According to DFT (r2SCAN), hafnium-site gadolinium in monoclinic HfO2 (P21/c) has a net atomic charge of Gd from Bader analysis, defect charge state +1 of 2.19 e and a net atomic charge of Gd from Bader analysis, defect charge state -1 of 2.19 e.

At the ωB97M-V//ωB97X-D3(BJ) level, gaseous VF (name: vanadium monofluoride) shows a contribution of vanadium 4s atomic orbitals to the molecular orbital holding the excess electron in the relaxed anion of 79 %, an added-electron orbital character not attributable to occupied free-atom shells (geometry-optimized anion) of 16 % and an RMS orbital radius of the additional electron in the relaxed negative ion of 2.6 Å.

At the r2SCAN+rVV10 level, wurtzite AlN with 33.3% Gd on the cation sublattice ((0001) film at +2% biaxial strain, one quasi-random Al32Gd16N48 cell, single domain) (remark: not checked against measurements) shows an e33 piezoelectric coefficient of 2.14 C m⁻², an e31 piezoelectric coefficient of -0.66 C m⁻², an e15 piezoelectric coefficient of -0.31 C m⁻² and an e31,eff of a substrate-clamped thin film of -1.73 C m⁻².

According to r2SCAN+rVV10, the reaction Hf(NMe2)4 → Hf(NMe2)3* + NMe2* (Hf(NMe2)4 = tetrakis(dimethylamido)hafnium) at a full inhibitor layer of HCOOH (bound by HCOOH → CHO2* + ½ H2; 7.4 per nm²) on clean (110) facet of W (1.48 nm² cell) (remark: not checked against measurements; from a constrained structure, not a true saddle; the inhibitors move aside, over an unknown barrier) has an E_TS − E(separated reactants) of 2.50 eV, an activation barrier relative to the adsorbed state of 3.72 eV and a TS energy on the inhibited surface relative to that on the uninhibited surface, each at its best site of 6.09 eV.

According to HSE06 (partly with r2SCAN force constants) + T-matrix and Boltzmann transport, interstitial P in alpha-Al2O3 (R-3c) (charge +3, no free-carrier scattering, 1e20 defects/cm³) (remark: the same calculation in r2SCAN missed its lab check on dopants that give free carriers; the defect's scattering is probably a little low) has an average rate of phonon scattering by defects at 2 THz of 1.9 ns⁻¹, an average rate of phonon scattering by defects at 3 THz of 11 ns⁻¹, an average rate of phonon scattering by defects at 4 THz of 46 ns⁻¹, an average rate of phonon scattering by defects at 6 THz of 410 ns⁻¹, an average rate of phonon scattering by defects at 8 THz of 330 ns⁻¹ and an average rate of phonon scattering by defects at 12 THz of 280 ns⁻¹.

At the PBE0-D3(BJ)//ωB97X-D3(BJ) level, gaseous WCp (name: (cyclopentadienyl)tungsten) (remark: the doublet is spin-contaminated, so the true gap may differ much; a ground state's spin is unsure; a structure keeps a stray imaginary mode) shows an E_el(doublet) − E_el(quartet) of 0.34 eV.

According to PBEsol on r2SCAN+rVV10 geometries, Sn-substituted perovskite CaTiO3 (1 Sn on Ti sites per 8 formula units) (stress-free, space group P1, pseudocubic axes a ≤ b ≤ c) (remark: this method missed its lab check) has an optical dielectric constant along the a axis of 5.88, an optical dielectric constant along the b axis of 5.89 and an ε_∞ along c of 5.85.

According to RPBE//rev-vdW-DF2, Ta(NH2)I3* + HI* formation from Ta(NH2)(HI)I3* on the (10-11) plane of ε-TaN with a terminating N layer (remark: further bonds break past the saddle; the top lies below the separated reactants or products) has an activation energy from the adsorbed reactant of -0.06 eV.

At the r2SCAN+rVV10 level, the reaction SiMe3(NMe2) → SiMe3* + NMe2* (dissociative adsorption) on bare rutile SnO2(110) (1.29 nm² cell) (remark: not checked against measurements; charge probably enters the slab's conduction band, so it's sensitive to the k-mesh and method; sensitive to the slab's thickness; the path was followed in a higher electronic state) shows an energy of the product relative to the separated reactants of -2.73 eV.

According to HSE06 (relaxed in HSE06), single hydrogen atom at an oxygen vacancy site in a-In2O3 (mean over sites, Fermi level at the conduction band minimum, against ½O2 and ½H2) (remark: a learned potential made the glass; not checked against measurements) has an energy required to form the defect in charge state +1 of 2.44 eV.

According to r2SCAN + Boltzmann transport with a constant mean free path, B2 AgLa (r2SCAN structure) (remark: not checked against measurements; the lattice has imaginary phonons at 295 K in one or more functionals) has an orbital contribution to the transverse MR ratio (3-axis avg., B·λ = 100 T·nm) of 0.33 %, an orbital contribution to the transverse MR ratio (3-axis avg., B·λ = 1000 T·nm) of 17 %, a longitudinal orbital MR ratio [ρ(B) − ρ(0)]/ρ(0) at Bℓ = 100 T nm, three-axis mean of 0.097 % and a longitudinal orbital MR ratio [ρ(B) − ρ(0)]/ρ(0) at Bℓ = 1000 T nm, three-axis mean of 2.9 %.

According to detailed balance with unit sticking on optB88-vdW//rev-vdW-DF2, the CH2CCCCH2 adsorbate on a Sc/Si-terminated ScSi(010) slab (bulk axes c < a < b) (remark: the same calculation in rev-vdW-DF2 missed its lab check on binding energies) has a log10 of the thermal desorption rate constant k_des in s⁻¹ at 200 °C of -18.2, a log10 of the thermal desorption rate constant k_des in s⁻¹ at 300 °C of -11.9 and a log10 of the thermal desorption rate constant k_des in s⁻¹ at 400 °C of -7.5.